Computed values

[r²SCAN] LaWN3 (R3m, No. 160): atomic volume = 13.1 Å³ per atom
[r²SCAN] U4CoGa12 (Im-3m, No. 229): atomic volume = 18.4 Å³ per atom